Cleavage through a sheet of Zn on Cu sites in the (100) plane of Cu (Fm-3m) (3.92 Zn per nm² or 1 per 4 primitive cells of the plane, neutral cell, cut between atomic planes 1.79 Å apart) was studied in PBEsol on rescaled r²SCAN geometries (remark: not checked against measurements), where its change in unrelaxed cleavage energy per Zn atom with respect to the pristine crystal equals -0.27 eV, its σ$_{max}$ of the rigid traction–separation curve (estimated at the r²SCAN peak position) equals 23.5 GPa and its relative shift of the maximum traction from the pure-crystal value, estimated at the opening of maximum traction in r2SCAN equals -5.7 %.